HSE gives NiCo2HfSi5 in P3m1 a density of states within about 0.4 eV of the Fermi level of 0.268 states/eV per atom.
GGA-PBEsol predicts that Ti5Nb3C8 in R3m has a density of states within about 0.4 eV of the Fermi level of 0.271 states/eV per atom.
PBEsol+SOC predicts that Pd2PrSi2 in I4/mmm (remark: not the ground state) has a density of states within about 0.4 eV of the Fermi level of 2.024 states/eV per atom, a largest spin moment on one atom of 1.794 μB and a largest orbital moment on one atom, in size of 2.157 μB.
AM05 gives Ta_Nb in L12 Ru3Nb (1/8 substitution) a density of states within about 0.4 eV of the Fermi level of 1.121 states/eV per atom.